Computed values

## monolayer GeS (SnS type), at -2% strain along the armchair axis with the other axis held, in a form with the polar displacement turned along the zigzag axis, on the polar form's lattice
PBEsol results
remark: not checked against measurements
energy measured from that of the polar phase: 54.09 meV per 4-atom cell

## monolayer GeSe (SnS type), at -2% strain along the zigzag axis with the other axis held, in a form with no polar shift, on the polar form's lattice
LDA results
remark: not checked against measurements
energy measured from that of the polar phase: 26.30 meV per 4-atom cell